First-principles data

HSE06 predicts that the tantalum phosphide Ta₂P₃ [P6̄m2, no. 187] has a density of states within about 0.2 eV of the Fermi level of 0.419 states/eV per atom, a shear modulus (Hill average) of 89.63 GPa, a Young's modulus (Hill average) of 226.6 GPa, an elastic constant C11 of 217.2 GPa, an elastic constant C12 of 66.07 GPa and an elastic constant C13 of 148.4 GPa.

LDA gives BiSb₃P₄Te₄ [P1, no. 1] a shear modulus (Hill average) of 12.26 GPa, a Young's modulus (Hill average) of 31.00 GPa and a Poisson's ratio (Hill average) of 0.265.

PET-OMAD-S (machine-learned potential) gives intermetallic AuInSn [P6₃mc, no. 186] a bulk modulus of 64 GPa.

Experimentally, MnNi3 (Pm-3m) has an ordered moment of 3.2 μB (for Mn, ordered alloy). HISS gives L12 MnNi₃ [Pm3̄m, no. 221] a largest spin moment on one atom of 4.060 μB.

HSE06 predicts that SeO₃ [Pnna, no. 52] has a calculated band gap of 2.81 eV.

r2SCAN gives Zr₂Ta₂C₃Si [Imm2, no. 44] a lattice constant a of 4.758 Å, a lattice constant b of 4.782 Å, a lattice constant c of 9.482 Å, a density of 9.368 g/cm³ and a mean distance to the nearest neighbour of 2.264 Å.

PBEsol predicts that intermetallic NiCu₂In₄ [R3̄m, no. 166] has a lowest optical phonon at the zone centre (negative if imaginary) of 76.81 cm⁻¹.

r2SCAN gives In2Se [P-3m1] (-1.5% biaxial strain in the (11-20) plane) a lowest optical phonon at the zone centre (negative if imaginary) of 75.57 cm⁻¹.